DFT results

With HSE06, we obtain for B on Si's site next to Mg on Si's site in 4H-SiC (P63mc) (4H polytype, charge +1, spin 1, on the quasi-cubic site of Si and the quasi-cubic site of Si, about C1 symmetry, nucleus: Si with 4 C at 1.87 to 1.90 Å, 1.87 Å from the atom with the most spin) (remark: the isotropic part lacks core polarization) a ²⁹Si principal hyperfine coupling constant (smallest in magnitude) of 9.86 MHz, a ²⁹Si A-tensor principal component of second-largest magnitude of 11.8 MHz and a ²⁹Si HF tensor principal value A_ii (largest in magnitude) of 12.0 MHz.

With HSE06, we obtain for S on Si's site next to interstitial N in diamond cubic Si (Fd-3m) (charge 0, spin 1/2, about Cs symmetry, nucleus: Si with 1 N at 1.77 Å and 3 Si at 2.24 to 2.34 Å, 4.38 Å from the atom with the most spin) (remark: the cell is far too small for this state; the isotropic part lacks core polarization) a ²⁹Si principal hyperfine coupling constant (smallest in magnitude) of -45.7 MHz, a ²⁹Si A-tensor principal component of second-largest magnitude of -45.8 MHz and a ²⁹Si HF tensor principal value A_ii (largest in magnitude) of -48.8 MHz.